Computed values

K2Mg3S4 (potassium magnesium sulfide) (P2/c) was studied in diffusion Monte Carlo on cohesion (with LDA's fixed nodes, against r2SCAN+rVV10), where its correction by diffusion Monte Carlo to the cohesive energy equals -0.15 eV per atom.